First-principles data

r2SCAN with semicore states run on amorphous InGaZnO4 quenched at 3 K/ps, O atom (bonded to 3 In and 1 Ga at 1.95 to 2.26 Å), defect-free, quenched sample 7 (remark: such values missed their lab check; a learned potential made the glass) finished: C_Q (e²qQ/h) of ¹⁷O = 2.42 MHz